crystal, space group, theory, remark, result
perovskite KZnF3, -, DFT-r2SCAN, -, formation energy from the elements -2.84 eV atom⁻¹
rhombohedral In3VO6(11-23) surface, R-3, DFT-r2SCAN, with the H2O split, energy of adsorption of H2O at a metal or metalloid ion site -1.44 eV; H2O adsorption energy minus NH3 adsorption energy on a metal/metalloid cation -0.03 eV
BaPd3Sn2, P6mm, DFT-r2SCAN, -, modulus of rigidity 27 GPa; Young's modulus (Y) 73 GPa
orthorhombic CoMnO4, Pmc21, r2SCAN+U+rVV10, -, maximum local moment m_max 2.67 μB; magnetization 0.76 T; energy change from FM to the most stable non-FM ordering 1 meV per magnetic atom
trigonal Ba7AgGa5Se15, P31c, r2SCAN+rVV10, -, magnetic moment 0.00 μ_B/atom
rhombohedral BaCO3, R3m, DFT-r2SCAN, -, magnetic moment 0.00 μ_B/atom
monoclinic Ir2Ga5(11-1) surface, C2/c, DFT-r2SCAN, -, surface energy 1.15 J/m2
monoclinic KNb4Sb5O18, Cm, DFT-HSE06, -, calculated band gap E_g 3.50 eV